Computed values

Hf2Sn3S10 in P-3m1, +5.4% shear strain between [11-20] and [0001] | DD-r²SCANH+SOC | computed VBM–CBM gap 2.15 eV
Ru3WSi4 in #146, shear strain of +2.25% between the [11-20] and [1-100] directions | r²SCAN+SOC | computed VBM–CBM gap 0.00 eV
Al2Cs2N2S in #12 | LDA | computed VBM–CBM gap 1.24 eV
PdTa2S4Se2 in C2/m | LDA | computed VBM–CBM gap 0.00 eV
Nb2TiAlC2 in P63mc | HSE06 | computed VBM–CBM gap 0.00 eV
Ta4Ti4Se3S in #107 | rev-vdW-DF2 | computed VBM–CBM gap 0.00 eV
MgCd2SeTe2 in Imm2 | N12-SX | computed VBM–CBM gap 1.86 eV
PbCs2BrI3 in #71, +1.6% (001) biaxial strain, out-of-plane dimension fixed | PBEsol | computed VBM–CBM gap 1.84 eV
MoS3 in #74, (001) biaxial strain, ε = +1% | HSE06 | computed VBM–CBM gap 0.00 eV
Co3Ga2Ge in Cmmm | PBEsol+DMFT | computed VBM–CBM gap 0.00 eV
Ir6RuV in #123 | OFR2 | computed VBM–CBM gap 0.00 eV
Ag2PdY3 in #123 | BEEF-vdW | computed VBM–CBM gap 0.00 eV
Ge13C in #119, (001) biaxial strain, ε = -2% | HSE06 | computed VBM–CBM gap 0.00 eV
Al2PAs in #26 | MGGAC | computed VBM–CBM gap 2.58 eV
Ba2CaB2Se6 in C2/m | HISS | computed VBM–CBM gap 2.92 eV
ScYO2H2 in #115 | HSE06 | computed VBM–CBM gap 4.41 eV
Rh3Ca2Sb in #166, using the Ca2Rh3As cell parameters | LDA | computed VBM–CBM gap 0.00 eV
HfAs2O6F2 in #164 | HSE06+D3 | computed VBM–CBM gap 5.90 eV
CaBa2O3 in #71, using the Ba2SrO3 cell parameters | HSE06 | computed VBM–CBM gap 3.60 eV
IrRuNb in #194 | HISS+SOC | computed VBM–CBM gap 0.00 eV
NiGe in #129, -4.5% (110) biaxial strain, out-of-plane dimension fixed | HSE06 | computed VBM–CBM gap 0.00 eV
ZnLaAsO in #166 | HSE06 | computed VBM–CBM gap 1.78 eV; vs experiment: ZnLaAsO (phase not stated): band gap 1.5 eV (approximate)
ZnCdS2 in #160 | DD-r²SCANH | computed VBM–CBM gap 2.92 eV
Al2InAs3 in #44 | HSE06 | computed VBM–CBM gap 1.91 eV
RuCuGaAl in F-43m | HSE06 | computed VBM–CBM gap 0.00 eV
ZnCuBa2Ge2 in #187 | HSE06 | computed VBM–CBM gap 0.00 eV
Al4In2AsPSb4 in #8 | HSE06 | computed VBM–CBM gap 0.38 eV
Al3GaCu4 in #123 | PBEsol | computed VBM–CBM gap 0.00 eV
Ba3Hf2O7 in I4/mmm, +1.5% biaxial strain in the (100) plane | LDA | computed VBM–CBM gap 3.42 eV
SbAlNP in #17, using the GaAlNP cell parameters | LDA | computed VBM–CBM gap 0.00 eV
SnZr2 in #129 | optPBE-vdW | computed VBM–CBM gap 0.00 eV
GaAl2InO6 in #8 | HSE06 | computed VBM–CBM gap 4.51 eV